First-principles data

1. SiO₂/Si(001) interface (model 2), Si dangling bond (backed by three Si, a centre of the Pb family) near the interface, 1.2 Å into the Si from interface 2, total charge 0, reaction: Si-H + HF → Si-F + H2: r2SCAN + harmonic transition-state theory (remark: one path at one site in one model; the products have a lower arrangement; only H's modes are counted; no tunnelling; not checked against measurements) kinetic isotope effect on the reverse rate, hydrogen over deuterium (at 125 °C) 1.7, kinetic isotope effect on the reverse rate, hydrogen over deuterium (at 400 °C) 1.8
2. Si₄O₅N₂ layer on Si(001), Si dangling bond (backed by three Si, a model of the Pb1 centre) near the interface, 1.0 Å into the Si from interface 2, total charge +1, reaction: Si-H + H in a bond of the channel → bare Si + H2: r2SCAN + harmonic transition-state theory (remark: one path at one site in one model; the H2 is bound to the site; only H's modes are counted; no tunnelling; the same calculation in HSE06 missed its lab check) kinetic isotope effect on the reverse rate, hydrogen over deuterium (at 125 °C) 2.4, kinetic isotope effect on the reverse rate, hydrogen over deuterium (at 400 °C) 2.0
3. SiO₂ on Si₀.₇₅Ge₀.₂₅(110) strained to the silicon lattice, Si dangling bond (backed by three Si, a centre of the Pb family) near the interface, 0.7 Å into the Si0.75Ge0.25 from interface 2, total charge +1, reaction: Si-H → bare Si + H in a nearby bond: r2SCAN + harmonic transition-state theory (remark: one path at one site in one model; an end point may not be fully relaxed; only H's modes are counted; no tunnelling; the same calculation in HSE06 missed its lab check) kinetic isotope effect on the reverse rate, hydrogen over deuterium (at 125 °C) 2.0, kinetic isotope effect on the reverse rate, hydrogen over deuterium (at 400 °C) 1.7
4. non-defect O atom near the interface of a-InGaZn₄O₇ with an a-Al₂O₃ overlayer, 1.4 Å into the amorphous InGaZn4O7 from interface 2, total charge +1, reaction: O-H → H on another O, sought towards the channel's middle: r2SCAN + harmonic transition-state theory (remark: one path at one site in one model; only H's modes are counted; no tunnelling; not checked against measurements) kinetic isotope effect on the reverse rate, hydrogen over deuterium (at 125 °C) 3.6, kinetic isotope effect on the reverse rate, hydrogen over deuterium (at 400 °C) 2.4
5. Si2=N• dangling bond near the Si₃N₄/Si(001) interface, 3.3 Å into the amorphous Si3N4 from interface 1, total charge 0, reaction: N• + H2 → N-H + H: r2SCAN + harmonic transition-state theory (remark: one path at one site in one model; an end point may not be fully relaxed; more than one step, with one saddle converged; only H's modes are counted; no tunnelling; not checked against measurements) kinetic isotope effect on the reverse rate, hydrogen over deuterium (at 125 °C) 2.7, kinetic isotope effect on the reverse rate, hydrogen over deuterium (at 400 °C) 2.0
6. O vacancy near the interface of SiO₂ on polar 4H-SiC surfaces, 0.4 Å into the amorphous SiO2 from interface 2, the C face, (000-1), of 4H-SiC against SiO2, total charge +1, reaction: among the atoms of Si-H-C, a step that breaks C-H and forms C-Si and O-H: r2SCAN + harmonic transition-state theory (remark: one path at one site in one model; a more direct path may be much lower; more than one step, with one saddle converged; the products have a lower arrangement; only H's modes are counted; no tunnelling; not checked against measurements) kinetic isotope effect on the reverse rate, hydrogen over deuterium (at 125 °C) 4.2, kinetic isotope effect on the reverse rate, hydrogen over deuterium (at 400 °C) 2.4
7. an As dangling bond (backed by one Al, one Ga and one In) near the interface of Al2O3 on As-terminated In0.5Ga0.5As(001), 1.0 Å into the In0.5Ga0.5As from interface 2, the lower As-terminated (001) face of In0.5Ga0.5As against Al2O3, total charge +1, reaction: As-H + H on an anion → bare As + H2: r2SCAN + harmonic transition-state theory (remark: one path at one site in one model; the bonds that change differ from those named; an end point may not be fully relaxed; more than one step, with one saddle converged; only H's modes are counted, with one too many at the saddle; no tunnelling; not checked against measurements) kinetic isotope effect on the reverse rate, hydrogen over deuterium (at 125 °C) 1.0, kinetic isotope effect on the reverse rate, hydrogen over deuterium (at 400 °C) 1.0
8. O vacancy in the vicinity of the a-In₂O₃/a-HfO₂ interface, 2.0 Å into the amorphous HfO2 from interface 1, total charge +1, reaction: H in the O vacancy → the vacancy + H on a nearby anion: r2SCAN + harmonic transition-state theory (remark: one path at one site in one model; the products have a lower arrangement; only H's modes are counted; no tunnelling; not checked against measurements) kinetic isotope effect on the reverse rate, hydrogen over deuterium (at 125 °C) 5.4, kinetic isotope effect on the reverse rate, hydrogen over deuterium (at 400 °C) 2.8
9. an In dangling bond (backed by two P and one O) near the interface of HfO2 on In-terminated InP(001), 0.9 Å into the InP from interface 2, the lower cation-terminated (001) face of InP against HfO2, total charge +1, reaction: In-H + H on an anion → bare In + H2: r2SCAN + harmonic transition-state theory (remark: one path at one site in one model; only H's modes are counted; no tunnelling; not checked against measurements) kinetic isotope effect on the reverse rate, hydrogen over deuterium (at 125 °C) 2.3, kinetic isotope effect on the reverse rate, hydrogen over deuterium (at 400 °C) 2.1
10. Si₂Ge≡Ge• centre near the SiO₂/relaxed Si₀.₅Ge₀.₅(001) interface, 0.9 Å into the Si0.5Ge0.5 from interface 1, total charge +1, reaction: Ge-H + H on an anion → bare Ge + H2: r2SCAN + harmonic transition-state theory (remark: one path at one site in one model; only H's modes are counted; no tunnelling; the same calculation in HSE06 missed its lab check) kinetic isotope effect on the reverse rate, hydrogen over deuterium (at 125 °C) 2.1, kinetic isotope effect on the reverse rate, hydrogen over deuterium (at 400 °C) 2.0